First-principles data

Pt4IrRh5 in P4/mmm
functional: r2SCAN
d ln M/d ln V: 8.48
bulk modulus B: 273 GPa

TiFeBiSrO6 in R3
functional: HSE06
calculated band gap: 3.6 eV